PBE0-D3(BJ)//ωB97X-D3(BJ) run on the gas-phase silylation Nb((CH3)3CN)(N(CH3)2)3 + SiH4 → Nb((CH3)3CN)(N(CH3)2)2(SiH3) + HN(CH3)2 (remark: not checked against measurements) finished: enthalpy of reaction at 298 K = 60.4 kJ/mol
r²SCAN run on amorphous InGaZnO4 generated with a cooling rate of 3 K/ps, In atom (bonded to 6 O; 3.91 Å from the defect) at an O vacancy (charge 0; the missing O was bonded to 1 In, 1 Ga and 1 Zn; nearest metals In at 1.7 Å, Zn at 2.0 Å, Ga at 2.1 Å, Zn at 2.8 Å and Ga at 3.1 Å) (remark: not checked against measurements; a learned potential made the glass; it may ionize in a larger cell; with the core hole its sign may differ) finished: initial-state contribution to the In 1s binding energy shift from the average over In atoms in the defect-free film = 0.05 eV, change in the atom's initial-state In 1s binding energy on introducing the defect = -0.03 eV
r2SCAN ΔSCF run on amorphous In-Ga-Zn-O (In:Ga:Zn = 2:1:1), O atom (neighbours Ga at 1.82 Å (which has 4 O), In at 2.10 Å (5 O), In at 2.17 Å (6 O)), defect-free, quenched sample 5 (remark: not checked against measurements; a learned potential made the glass) finished: O 1s core-level binding energy shift relative to the O average in the defect-free film = 0.09 eV
transition-state theory on ωB97M-V//PBE0-D3(BJ) run on gas-phase reaction Hf(nPr)(OMe)3 → HfH(OMe)3 + propene (remark: not checked against measurements) finished: common logarithm of the unimolecular rate coefficient in the high-pressure limit (s⁻¹), 200 °C = -2.7, common logarithm of the unimolecular rate coefficient in the high-pressure limit (s⁻¹), 300 °C = 0.1, common logarithm of the unimolecular rate coefficient in the high-pressure limit (s⁻¹), 400 °C = 2.0
RPBE//r2SCAN+rVV10 run on surface-fluorinated wurtzite ZnO(10-10), θ(F) = 11.9 nm⁻², reaction Zn* + 2 F* + 2 Ga(NMe2)3(g) → Zn vacancy + Zn(NMe2)2(g) + 2 GaF(NMe2)2(g) at a top Zn atom (originally bonded to 4 F and 1 O), 1.34 nm² cell (remark: r2SCAN+rVV10 missed its lab check on which materials etch; the last uptake includes an O atom's return to its site; the surface is metastable, as it has a lower form) finished: ΔE_rxn per atom removed (overall reaction) = 0.94 eV
RPBE//rev-vdW-DF2 run on NO/Mo(110), 1.12 nm² cell (remark: lies above a mixture of thinner and denser layers in rev-vdW-DF2) finished: adsorption energy per adsorbate averaged over the adlayer, 16.0 per square nanometre, negative if bound = -1.48 eV
LDA on r2SCAN+rVV10 geometries run on unsupported (101) nanosheet comprising 10 cationic layers of orthorhombic Pca21-ZrO2, polar axis c, bare, faces named by its polarization as cut (remark: not checked against measurements; the film left that phase as it relaxed, and what it became depends on the search) finished: surface excess energy per unit area relative to the parent crystal, averaged over both sides = 1.735 J m⁻², ΔE vs. bulk monoclinic (P21/c) = 441.6 meV per cation, difference in vacuum energy level, positively poled face minus negatively poled face = -0.01 eV
r²SCAN run on hafnon (HfO4Si), interstitial Na (Na_{i}), in the lowest form on its migration path (remark: not checked against measurements) finished: P_min (q = +1, EF at VBM), lowest principal value of the elastic dipole tensor Pij (P > 0 for expansion) = 3.5 eV, elastic dipole P_mid (intermediate eigenvalue, positive for outward expansion of the crystal), charge +1, EF = VBM = 10.6 eV, largest principal value of the elastic dipole tensor in charge state +1 with the Fermi level at the VBM (positive for lattice expansion) = 17.3 eV